{"formula": "triclinic C10H18O3", "sg": "P-1", "xc": "r²SCAN+rVV10", "m*h (9° off [1−10]) [m₀]": 10, "m*h (4° off [110]) [m₀]": 45}
{"formula": "monoclinic BiSe3Sr", "sg": "C2/m", "xc": "r²SCAN+rVV10", "mh* along b [m₀]": 0.16, "hole effective mass mh* at 7° from the (001) normal [m₀]": 0.56, "hole mass 7° off the a-axis [m₀]": 2.7}
{"formula": "trigonal MgO6TeTi", "sg": "P-31c", "xc": "r²SCAN", "hole eff. mass (ab plane) [m₀]": 7.9, "hole eff. mass (c direction) [m₀]": 2.9}
{"formula": "orthorhombic MnO3Zn", "sg": "Pnma", "xc": "r²SCAN+U", "mh* along a [m₀]": 2.3, "mh* along b [m₀]": 2.7, "hole eff. mass (c direction) [m₀]": 3.1}
{"formula": "monoclinic AsCuF5", "sg": "C2/c", "xc": "r²SCAN+rVV10", "hole effective mass mh* at 8° from the (001) normal [m₀]": 7.1, "hole mass 8° off the a-axis [m₀]": 9.9, "mh* along b [m₀]": 9.9}
{"formula": "orthorhombic MgSn2Te3", "sg": "Fddd", "xc": "r²SCAN+rVV10", "hole eff. mass (c direction) [m₀]": 0.24, "mh* along a [m₀]": 0.29, "mh* along b [m₀]": 0.55}
{"formula": "monoclinic CeO4Ti", "sg": "P2/c", "xc": "r²SCAN", "effective mass of holes at 17° to the c-axis [m₀]": 1.0, "hole effective mass at 17° from the normal to the bc plane [m₀]": 2.2, "mh* along b [m₀]": 2.3}
{"formula": "orthorhombic Cs2FeNiS4", "sg": "Fddd", "xc": "r²SCAN+rVV10", "mh* along a [m₀]": 0.36, "mh* along b [m₀]": 36}
{"formula": "orthorhombic AcCr2O8Y", "sg": "F222", "xc": "r²SCAN+U", "mh* along a [m₀]": 2.5}
{"formula": "Ti19O30", "sg": "P1", "xc": "r²SCAN+U", "mh* along a [m₀]": 6.5}
{"formula": "triclinic Hf2MoO6", "sg": "P-1", "xc": "r²SCAN+U", "hole mass 19° off the a-axis [m₀]": 1.3, "hole effective mass mh* at 17° from the (001) normal [m₀]": 1.9, "effective hole mass at 12 degrees from the direction perpendicular to the a–c plane [m₀]": 6.4}
{"formula": "Cs3Hg2Br5Cl2", "sg": "I4/mmm", "xc": "r²SCAN+rVV10", "hole eff. mass (ab plane) [m₀]": 0.36}